Calculated properties

aqueous-phase process [La(C3H2O4)(H2O)8]⁺ + C3H2O4²⁻ → [La(C3H2O4)2(H2O)7]⁻ + H2O, ligand, in any protonation state: malonate by ωB97M-V/SMD//B3LYP-D4 with no outer waters (remark: this method missed its lab check; the method's mean absolute error on like measurements is 9.3 log units) => common logarithm of the equilibrium binding constant at 25 °C 7.6, standard-state reaction Gibbs free energy (25 °C) -43.3 kJ/mol
aqueous equilibrium [Cu(C2H3O2)2]⁻ + C2H3O2⁻ ⇌ [Cu(C2H3O2)3]²⁻, ligand, in any protonation state: acetate by ωB97M-V/SMD//B3LYP-D4 with 12 explicit outer waters plus a DLPNO-CCSD(T) correction found without them (remark: the same calculation in ωB97M-V/SMD missed its lab check; the method's mean absolute error on like measurements is 2.3 log units) => common logarithm of the equilibrium binding constant at 25 °C -2.0
[Fe(H2O)6]³⁺(aq) + C7H5O2⁻(aq) ⇌ [Fe(C7H5O2)(H2O)5]²⁺(aq) + H2O, ligand, in any protonation state: benzoate by ωB97M-V/C-PCM//B3LYP-D4 with no outer waters (remark: the same calculation in ωB97M-V/SMD missed its lab check) => common logarithm of the equilibrium binding constant at 25 °C 22.9
[CeF2(H2O)6]²⁺ + F⁻ = [CeF3(H2O)5]⁺ + H2O in aqueous solution by r²SCAN-D4/SMD//B3LYP-D4 with 12 explicit outer waters (remark: the same calculation in ωB97M-V/SMD missed its lab check; the method's mean absolute error on like measurements is 2.9 log units) => common logarithm of the equilibrium binding constant at 25 °C 5.7
[Mn(H2O)6]³⁺(aq) + C2H4NO2⁻(aq) ⇌ [Mn(C2H5NO2)(OH)(H2O)4]²⁺(aq) + H2O, ligand, in any protonation state: glycinate by ωB97M-V/SMD//B3LYP-D4 with 12 explicit outer waters (remark: this method missed its lab check; the method's mean absolute error on like measurements is 2.5 log units) => common logarithm of the equilibrium binding constant at 25 °C 13.2, standard-state reaction Gibbs free energy (25 °C) -75.6 kJ/mol
the aqueous equilibrium [Au(C3H4N2)(H2O)3]³⁺ + C3H4N2 ⇌ [Au(C3H4N2)2(H2O)2]³⁺ + H2O, ligand, in any protonation state: imidazole by r²SCAN-D4/SMD//B3LYP-D4 with no outer waters (remark: the same calculation in ωB97M-V/SMD missed its lab check; the method's mean absolute error on like measurements is 10.1 log units) => common logarithm of the equilibrium binding constant at 25 °C 19.8
aqueous-phase ligand substitution [Zn(H2O)6]²⁺ + C5H7NO4²⁻ → [Zn(C5H7NO4)(H2O)4] + 2 H2O, ligand, in any protonation state: L-glutamate by ωB97M-V/SMD//B3LYP-D4 with 12 explicit outer waters (remark: this method missed its lab check; the method's mean absolute error on like measurements is 2.5 log units) => common logarithm of the equilibrium binding constant at 25 °C 8.5, standard-state reaction Gibbs free energy (25 °C) -48.4 kJ/mol
binding of NO3⁻ to [Ag(NO3)(H2O)3] in water to give [Ag(NO3)2(H2O)2]⁻ and H2O, ligand, in any protonation state: nitrate by ωB97M-V/SMD//B3LYP-D4 with 12 explicit outer waters plus a DLPNO-CCSD(T) correction found without them (remark: the same calculation in ωB97M-V/SMD missed its lab check; the method's mean absolute error on like measurements is 2.3 log units) => common logarithm of the equilibrium binding constant at 25 °C -1.2
[Ga(H2O)6]3+ + C5H8NO2- = [Ga(C5H8NO2)(H2O)4]2+ + 2 H2O (aqueous), ligand, in any protonation state: L-prolinate by ωB97M-V/C-PCM//B3LYP-D4 with no outer waters (remark: the same calculation in ωB97M-V/SMD missed its lab check) => common logarithm of the equilibrium binding constant at 25 °C 30.8
aqueous-phase process [Ce(H2O)8]³⁺ + P2O7⁴⁻ → [Ce(P2O7)(H2O)6]⁻ + 2 H2O, ligand, in any protonation state: pyrophosphate by r²SCAN-D4/SMD//B3LYP-D4 with 12 explicit outer waters (remark: the same calculation in ωB97M-V/SMD missed its lab check; the method's mean absolute error on like measurements is 2.9 log units; Ce's f orbital was held fixed, which can move it by several kJ/mol) => common logarithm of the equilibrium binding constant at 25 °C 15.2
the aqueous equilibrium [Sn(C2H4O2)(OH)(H2O)2]⁺ + C2H3O2⁻ ⇌ [Sn(C2H3O2)2(H2O)2] + H2O, ligand, in any protonation state: acetate by LC-ωPBE-D3(BJ)/SMD//B3LYP-D4 with no outer waters (remark: the same calculation in ωB97M-V/SMD missed its lab check; the method's mean absolute error on like measurements is 10.4 log units) => common logarithm of the equilibrium binding constant at 25 °C 8.7
[Mn(H2O)6]³⁺(aq) + C2H3O2⁻(aq) ⇌ [Mn(C2H3O2)(H2O)5]²⁺(aq) + H2O, ligand, in any protonation state: acetate by r²SCAN-D4/SMD//B3LYP-D4 with 12 explicit outer waters (remark: the same calculation in ωB97M-V/SMD missed its lab check; the method's mean absolute error on like measurements is 2.9 log units) => common logarithm of the equilibrium binding constant at 25 °C 6.9